BaCu2Ga5 intermetallic [No. 71], (010)-oriented surface, slab thickness = 10.6 Å; r²SCAN+SOC (remark: doubtful: it includes the strain energy of another functional's geometry); surface energy 0.9 J/m²
RuGeSi(001) slab [No. 129], slab thickness = 21.5 Å; PET-MAD-S 1.6 (machine-learned potential); surface energy 1.0 J/m²
LaNi2Si2 [P4/nmm], (100) surface, 8.1 Å film; PBEsol; surface energy 1.5 J/m²
PtCuAl intermetallic [No. 216], (110)-oriented surface, slab thickness = 10.2 Å; LDA (remark: doubtful: it includes the strain energy of another functional's geometry); surface energy 1.5 J/m²
ZrTiZnGa [I-4m2], (100) surface, 8.3 Å film; PBEsol; surface energy 1.8 J/m²
VIr2 intermetallic [No. 141], (001)-oriented surface, slab thickness = 5.8 Å; r2SCAN; surface energy 3.5 J/m²
PdAu2Sn4 [C2/m], (110) surface, 11.7 Å film; BEEF-vdW (remark: doubtful: it includes the strain energy of another functional's geometry); surface energy 0.7 J/m²
Y2Rh2Zn intermetallic [No. 15], (010)-oriented surface, slab thickness = 8.0 Å; SG4 (remark: doubtful: it includes the strain energy of another functional's geometry); surface energy 1.6 J/m²
YZr2Zn intermetallic [No. 99], (110)-oriented surface, slab thickness = 4.6 Å; PET-OMat-S (machine-learned potential); surface energy 1.0 J/m²
In5N2P2Sb(100) slab [No. 119], slab thickness = 3.9 Å; HSE06 (remark: doubtful: it includes the strain energy of another functional's geometry); surface energy 0.4 J/m²
strontium magnesium iridium oxide SrMgIrO6 [No. 149], (11-20)-oriented surface, slab thickness = 10.4 Å; HSE06 (remark: doubtful: it includes the strain energy of another functional's geometry); surface energy -0.2 J/m²
Ni2AuZn [Pmmn], (100) surface, 6.4 Å film; r2SCAN; surface energy 1.5 J/m²